Calculations on CuAgGa2O4 (P2/m) with DFT (PBEsol) yield a transverse speed of sound in a polycrystal of 2.844 km/s and an elastic Debye temperature of 422.3 K. With DFT (PBEsol), we obtain for TiO2 (titanium(IV) oxide) (Fd-3m, #227) a lowest optical phonon at the zone centre (negative if imaginary) of -116.7 cm⁻¹. With hybrid DFT (HSE06), we obtain for LaScV2O8 (I-4m2, #119) (remark: doubtful: it includes the strain energy of another functional's geometry) an energy of mixing from LaVO4 and ScVO4 in the I41/amd structure of 63.55 meV/atom. With DFT (PBEsol), we obtain for ordered Zn0.25Hg0.75Te (R3m, #160) a volume of 32.8 Å³ per atom. With DFT (r2SCAN), we obtain for inverse spinel magnesium gallium oxide (Imma, #74) a theoretical band gap of 3.44 eV. With DFT (r2SCAN), we obtain for CuGaSTe (I212121, #24) (fixed CuAlSTe cell) a lowest optical phonon at the zone centre (negative if imaginary) of 59.42 cm⁻¹. With DFT (PBEsol), we obtain for PtNiAgAl3 (P4mm, #99) an elastic constant C33 of 163.3 GPa, an elastic constant C44 of 78.74 GPa, a Poisson's ratio (Hill average) of 0.365, a longitudinal speed of sound in a polycrystal of 4.897 km/s, a transverse speed of sound in a polycrystal of 2.258 km/s and an elastic Debye temperature of 314.3 K. Calculations on TaNbPd (P4/nmm, #129) with r²SCAN+SOC yield a density of states within about 0.2 eV of the Fermi level of 0.736 states/eV per atom. Calculations on CuAlTe2 (copper aluminium ditelluride) (R3m, #160) (uniaxial strain ∥ [1-100]: +3%) with r²SCAN-L yield a volume of 28.0 Å³ per atom. Calculations on GeCu (P63/mmc, #194) with MS2 (remark: doubtful) yield a mean Fermi velocity of 10.30 10⁵ m/s. Calculations on PtPdTe3S (P3m1, #156) with rVV10 (remark: without LO-TO splitting) yield a highest zone-center phonon frequency of 227 cm⁻¹. With MACE-MPA-0 (machine-learned potential), we obtain for PtAuGa (P63/mmc) a formation energy of -0.23 eV per atom. With hybrid DFT (HSE06), we obtain for Ti4AlGe (I422) a theoretical band gap of 0.00 eV. With PET-MAD-S 1.6 (machine-learned potential), we obtain for Li2CdSnSeSTe2 (Cm, #8) a formation energy of -0.82 eV per atom. With DFT (PBEsol), we obtain for ordered Sc0.8In0.2N (I4/m, #87) a theoretical smallest direct gap of 1.454 eV. Calculations on ordered K0.5Na0.5Mg0.5Zn0.5P (Pmm2, #25) with RS-DDH yield a theoretical band gap of 1.84 eV. With MS0, we obtain for Na2AgAuF8 (Fmmm, #69) an energy of mixing from NaAgF4 and NaAuF4 in the I4/mcm structure of 0.775 meV/atom. With r²SCAN+D3(BJ), we obtain for HfSn3S3Se5 (P3m1, #156) a lowest optical phonon at the zone centre (negative if imaginary) of 14.47 cm⁻¹. Calculations on CdMnSe2 (Pmm2, #25) with hybrid DFT (HSE06) (remark: not the ground state) yield a volume of 27.6 Å³ per atom. Calculations on CaGe2O5 (P-1) (-2% biaxial strain in the (100) plane) with DFT (PBEsol) (remark: doubtful: two programs disagree under PBEsol) yield an energy relative to the unstrained cell of 8.244 meV/atom. Calculations on In4Al2NSbAs4 (Pm, #6) (uniaxial strain ∥ [100]: +1.5%) with DFT (r2SCAN) yield a lattice constant a of 7.302 Å, a lattice constant b of 4.079 Å, a lattice constant c of 10.15 Å, a density of 5.211 g/cm³, a mean distance to the nearest neighbour of 2.429 Å and a shortest distance from N to its first shell of neighbours of 2.181 Å. With DFT (r2SCAN), we obtain for Zr2NbIr2 (Immm, #71) (remark: doubtful: the average over energy may be far from the value at the Fermi level itself, and can even change the other way) a density of states within about 0.2 eV of the Fermi level of 0.838 states/eV per atom. Calculations on Al2BAs3 (I-4m2) (at 4 GPa) with WC yield a theoretical smallest direct gap of 0.857 eV. With hybrid DFT (HSE06), we obtain for AlYGaSn (Pmmm, #47) (remark: doubtful) a density of states within about 0.2 eV of the Fermi level of 0.261 states/eV per atom. Calculations on scheelite-type strontium molybdate(VI) ((100)-plane biaxial strain: +3%) with AM05 yield a theoretical band gap of 3.72 eV. Calculations on Ba2AgMg (Amm2, #38) with DFT (r2SCAN) yield a density of states within about 0.2 eV of the Fermi level of 0.787 states/eV per atom, a mean Fermi velocity of 3.450 10⁵ m/s, a shear modulus (Hill average) of 6.91 GPa, a Young's modulus (Hill average) of 18.25 GPa, a Poisson's ratio (Hill average) of 0.320 and a longitudinal speed of sound in a polycrystal of 2.509 km/s. Calculations on Na2Li2Zn2SeS3 (Cm) with DFT (PBEsol) yield a mean electronic relative permittivity of 5.061 and a long-wavelength refractive index (mean over directions) of 2.250. Calculations on MgSm2Y (P4mm, #99) with hybrid DFT (HSE06) yield a net magnetic moment of 3.65 μB per atom. With DFT (r2SCAN), we obtain for Tl2PdHgI6 (C2/m, #12) a volume of 40.7 Å³ per atom. With PET-OMAD-S (machine-learned potential), we obtain for Ba2Ag (P-3m1, #164) an elastic constant C44 of 23.15 GPa, a Poisson's ratio (Hill average) of 0.149, a longitudinal speed of sound in a polycrystal of 2.499 km/s, a transverse speed of sound in a polycrystal of 1.605 km/s and an elastic Debye temperature of 142.3 K. Calculations on NaIrS2 (R-3m, #166) with DFT (PBEsol) yield a hole mass (harmonic mean over directions) of 0.915 m_e, a shear modulus (Hill average) of 38.34 GPa, a Young's modulus (Hill average) of 98.25 GPa, an elastic constant C11 of 189.9 GPa and an elastic constant C12 of 62.83 GPa. With AM05, we obtain for FeAu3 (Pmmn, #59) (remark: doubtful: it includes the strain energy of another functional's geometry) a formation energy of 0.12 eV per atom.